{"compound": "Sn4SbP2(10-11) surface", "space_group": "R-3m, no. 166", "system": "7.0 Å thick film", "method": "hybrid DFT (HSE06)", "calculated band gap [eV]": 0.0}
{"compound": "Cu2Zn3(1 0 0) surface", "space_group": "Fdd2, no. 43", "system": "8.7 Å thick film", "method": "DFT (r2SCAN)", "calculated band gap [eV]": 0.0}
{"compound": "CsRb4Br5(1 0 0) surface", "space_group": "I4/mmm, no. 139", "system": "9.8 Å thick film", "method": "hybrid DFT (HSE06)", "calculated band gap [eV]": 4.8}
{"compound": "PtCo5Al6", "space_group": "Cmmm, no. 65", "method": "DFT (r2SCAN)", "calculated band gap [eV]": 0.0}
{"compound": "Fe5Co3(1 0 0) surface", "space_group": "I4/mmm, no. 139", "system": "4.0 Å thick film", "method": "PBEsol+DMFT", "calculated band gap [eV]": 0.0}
{"compound": "Mg2Ir2Si(1 0 0) surface", "space_group": "P4/mbm, no. 127", "system": "9.1 Å thick film", "method": "r2SCAN+SOC", "calculated band gap [eV]": 0.0}
{"compound": "MgRhZn", "space_group": "Pm, no. 6", "method": "HSE12+SOC", "calculated band gap [eV]": 0.0}
{"compound": "CaCdI4", "space_group": "C2/m, no. 12", "system": "two-dimensional structure, 2 layers thick", "method": "r2SCAN+D3(BJ)", "calculated band gap [eV]": 2.9}
{"compound": "HfTaN(1 0 0) surface", "space_group": "P4/nmm, no. 129", "system": "8.2 Å thick film", "method": "vdW-DF-cx", "calculated band gap [eV]": 0.0}
{"compound": "CoNiZnGe(1 1 0) surface", "space_group": "F-43m, no. 216", "system": "4.0 Å thick film", "method": "DFT (PBEsol)", "calculated band gap [eV]": 0.0}
{"compound": "La3Pd2NiSn3(10-10) surface", "space_group": "P-62m, no. 189", "system": "19.7 Å thick film", "method": "HSE12s", "calculated band gap [eV]": 0.0}
{"compound": "Cu2P", "system": "(111)-oriented film, thickness ≈ 12 Å, Ir substituted for the outermost Cu", "method": "DFT (PBEsol)", "calculated band gap [eV]": 0.0}
{"compound": "Pd4AuCu", "space_group": "P4/mmm, no. 123", "method": "MGGAC", "calculated band gap [eV]": 0.0}
{"compound": "SrPb2Te3", "space_group": "C2/m", "method": "hybrid DFT (HSE06)", "calculated band gap [eV]": 1.8}
{"compound": "AgZn2AlS4", "space_group": "I-42m, no. 121", "method": "r2SCAN-L", "calculated band gap [eV]": 2.2}
{"compound": "Y2Pt6Si(0 0 1) surface", "space_group": "C2/m, no. 12", "system": "11.7 Å thick film", "method": "hybrid DFT (HSE06)", "calculated band gap [eV]": 0.0}
{"compound": "Ga2Si2O7", "space_group": "P21/c, no. 14", "method": "GW (G0W0@r2SCAN)", "calculated band gap [eV]": 6.7}
{"compound": "InGa3P3Sb", "space_group": "P3m1", "system": "(11-20) surface, 10.1 Å film", "method": "DFT (r2SCAN)", "calculated band gap [eV]": 1.2}
{"compound": "MgYAu2Zn2(11-20) surface", "space_group": "P-3m1, no. 164", "system": "8.9 Å thick film", "method": "HSEsol", "calculated band gap [eV]": 0.0}
{"compound": "InSeO3F", "space_group": "P-1, no. 2", "method": "sX-LDA", "calculated band gap [eV]": 4.3}
{"compound": "PdCo3SiGe3(0 1 0) surface", "space_group": "Cm, no. 8", "system": "5.4 Å thick film", "method": "HSE12s", "calculated band gap [eV]": 0.0}
{"compound": "NaCd2InS4", "space_group": "I-42m", "system": "(100) surface, 12.1 Å film", "method": "HISS", "calculated band gap [eV]": 2.7}
{"compound": "MoCo2Al", "space_group": "P4/mmm, no. 123", "method": "hybrid DFT (HSE06)", "calculated band gap [eV]": 0.0}
{"compound": "Ta5W4Ru", "system": "(110) film, about 9 Å thick", "method": "HSEsol", "calculated band gap [eV]": 0.0}